r2SCAN run on MgAgBi [P4/nmm], selenium atom occupying a bismuth lattice site, 1-in-8 replacement finished: lattice parameter a = 4.370 angstrom, cell parameter along the c axis = 7.261 angstrom, doped-site bond distance d_avg, averaged over the 9 nearest neighbours = 3.147 angstrom, per-atom volume change ΔV/V0 = -1.796 %
PBEsol run on K₂HgSeTe [P2₁/m] finished: aggregate shear-wave velocity VS = 1.098 km/s, Debye temperature from elastic constants = 110.4 K
SevenNet-l3i5 (machine-learned potential) run on PtPdNi₂Si₂ [P4mm], copper atom occupying a nickel lattice site, 1-in-8 replacement finished: substitutional energy = 0.76 eV
PBEsol run on Mg4IrZn [I4/mcm], Cu substituting for Ir, 1 in 8 finished: substitutional energy = 1.05 eV
PBEsol run on Au₃Zn [P6̄m2], (112̄0) face, 7.3 Å thick layer finished: electron work function = 4.80 eV
TM run on Hf₅AlPb₂, slab model of the (101) surface, with a thickness of about 7 Å finished: density of states N(E) averaged over approximately EF ± 0.2 eV = 0.915 states/eV per atom
MACE-MPA-0+D3(BJ) (machine-learned potential) run on BiIO4 [Pca21] finished: formation energy = -1.13 eV per atom
WC run on CsCrVCl₆ [P312], neutral lithium in an interstitial position, 27-atom supercell, elemental reference states (remark: doubtful: it includes the strain energy of another functional's geometry) finished: energy of formation = -1.97 eV
r²SCAN+rVV10 run on Sn₂S₃Se [P1̄], two-dimensional (2D) nanosheet, 1 layer thick finished: IP = 6.82 eV
r2SCAN run on In₅NAs₄ [Imm2] finished: density of states N(E) averaged over approximately EF ± 0.4 eV = 0.039 states/eV per atom
PBEsol run on WSTe, Bi substituting for Te in a sheet, 1 in 12 finished: substitutional energy = 1.56 eV
PBEsol run on NaTbS₂ [R3̄m], (112̄0) face, 4.0 Å thick layer finished: surface formation energy = 0.75 J/m2
HSE06 run on In₂BPAs₂ [Imm2] (remark: doubtful) finished: computed minimum direct energy gap = 0.306 eV
PBEsol+DMFT run on Sc₂Mn₂CSi₂ [I4/mmm], (100) face, 3.8 Å thick layer finished: largest long-lived d-shell local moment in the paramagnetic state = 3.443 μB, largest unscreened (instantaneous) d-shell local moment = 3.610 μB
r2SCAN run on Mg₂Zr₂Zn, slab model of the (001) surface, slab thickness of about 10 Å, indexed in the ordered cell, Mg atoms nearest the surface replaced with In finished: density of states N(E) averaged over approximately EF ± 0.2 eV = 1.144 states/eV per atom
r²SCAN-L run on NbWS₃Se, bromine atom occupying a selenium lattice site in a sheet, 1-in-6 replacement finished: density of states N(E) averaged over approximately EF ± 0.4 eV = 0.395 states/eV per atom
PBEsol run on copper germanide [Pm3̄m], (111) face, 14.8 Å thick layer finished: electron work function = 4.81 eV; vs measured: Cu3Ge (Pmmn): work function 4.47 eV (epitaxial film on sapphire, average value, Kelvin probe force microscopy)
r²SCAN-L run on Ta₅Nb₃C₂N₂ [P3m1], neutral nitrogen monovacancy (next to 6 Ta), 48-atom supercell, elemental reference states (remark: doubtful: it includes the strain energy of another functional's geometry) finished: energy of formation = 3.15 eV
r²SCAN+D4 run on HgZn₄S₂Te₃ [R3m], neutral tellurium-on-mercury antisite defect, calculated in a cell of 40 atoms finished: total spin magnetic moment of the cell = 2 μB, maximum local spin moment = 0.562 μB
AM05 run on NaPoSe2 [I41/amd], (101) surface, 10.7 Å film (remark: doubtful: it includes the strain energy of another functional's geometry) finished: surface formation energy = 0.23 J/m2
LDA run on LaCO [C2/m], nitrogen atom occupying a carbon lattice site, 1-in-8 replacement (remark: doubtful) finished: total spin magnetic moment of the cell = 0.000 μB, maximum local spin moment = 0.000 μB
PET-OMAD-S (machine-learned potential) run on In4SnTe5 [I4/mmm] finished: G_VRH = 16.95 GPa, polycrystalline Young's modulus (Hill) = 45.09 GPa, single-crystal elastic constant C11 = 65.34 GPa, single-crystal elastic constant C12 = 40.84 GPa, single-crystal elastic constant C13 = 26.21 GPa, single-crystal elastic constant C33 = 80.21 GPa
LDA run on SC16 gallium arsenide, bromine atom occupying an arsenic lattice site, 1-in-16 replacement (remark: doubtful: it includes the strain energy of another functional's geometry) finished: substitutional energy = -0.01 eV
HSE06+D3 run on silicon monotelluride [Cmc2₁], two-dimensional (2D) nanosheet, 1 layer thick finished: computed Eg = 1.18 eV; vs measured: bulk SiTe (amorphous): optical gap 1.24 eV (mobility edge to mobility edge transition, pump-probe reflectivity)
HSE06 run on SnGe₄Si [Pm], antimony atom occupying a tin lattice site (next to 3 Ge and 1 Si), 1-in-4 replacement (remark: doubtful: it includes the strain energy of another functional's geometry) finished: substitutional energy = 0.67 eV
r2SCAN run on Sc₃Ni₇P₄ [C2/m], copper atom occupying a nickel lattice site (site 2 of 4), 1-in-14 replacement finished: lattice parameter a = 13.91 angstrom, lattice parameter b = 3.661 angstrom, cell parameter along the c axis = 8.558 angstrom, doped-site bond distance d_avg, averaged over the 3 nearest neighbours = 2.352 angstrom, per-atom volume change ΔV/V0 = 0.525 %
HSE06 run on Mg₂Zn₃S₅ [I4̄m2] finished: computed max. energy gap near EF = 3.653 eV, computed gap between the highest occupied and lowest unoccupied levels = 3.653 eV
HSE06 run on Ca₂Au₂AsSb [P3m1], (112̄0) face, 9.0 Å thick layer finished: IP = 4.57 eV
HSE06 run on BaGaGeH [P3m1], (11-20) surface, 10.8 Å film finished: computed Eg = 0.94 eV
r²SCAN+SOC run on HfTi₇N₄ [Imm2] finished: density of states N(E) averaged over approximately EF ± 0.4 eV = 0.461 states/eV per atom
r2SCAN run on Pd6Ge2Sb [P31m], Al substituting for Sb, 1 in 6 finished: lattice parameter a = 6.975 angstrom, cell parameter along the c axis = 3.362 angstrom, doped-site bond distance d_avg, averaged over the 9 nearest neighbours = 2.585 angstrom, per-atom volume change ΔV/V0 = -0.944 %
r²SCAN-L run on Ga₂S₂Te [R3̄m] (remark: doubtful: it includes the strain energy of another functional's geometry) finished: formation energy = -0.44 eV per atom